EuBi2 in #141; r²SCAN; largest local moment: 6.88 Bohr magnetons; Js: 0.00 T; unsigned degree of spin polarisation at EF: 0.0 %; min(E_non-FM) − EFM: -13 meV per magnetic atom
Li3MgBi2 in #122; r²SCAN; E_f: -0.36 eV per atom
VMo9 in #83; r²SCAN; computed energy gap: 0.00 eV
Bi2AsS2 in C2/m; HSE; computed smallest direct band-gap energy Eg,dir: 0.60 eV
Mg2NiO2(BO3) in Pbam; r²SCAN+U; computed smallest direct band-gap energy Eg,dir: 0.89 eV
CsScSe2 in R-3m; r²SCAN; shear modulus G: 26 GPa; tensile modulus: 65 GPa
CuCdMnSe6 in #7; r²SCAN; mass per unit volume: 5.13 g/cm³; signed distance to the hull of all other phases (positive above): 168 meV/atom; E_coh: 2.87 eV per atom
orthorhombic antiperovskite Ba3GeO; GGA-PBE; E_f: -1.33 eV per atom